Calculated properties

[GGA-PBE] YAl2InN4 (Cmmm, No. 65): mean distance from In to its 6 nearest neighbours = 2.241 Å
[DFT-LDA] Sc2AlIn2GaN6 (C2): mean distance from In to its 6 nearest neighbours = 2.264 Å, mean distance from Ga to its 6 nearest neighbours = 2.189 Å
[GGA-PBEsol] Sc6AlIn3N10 (Pm): mean distance from In to its 6 nearest neighbours = 2.294 Å, mean distance from Al to its 6 nearest neighbours = 2.163 Å
[GGA-PBEsol] La2ScInO6 (P21/c): mean distance from In to its 6 nearest neighbours = 2.172 Å, mean distance from Sc to its 6 nearest neighbours = 2.098 Å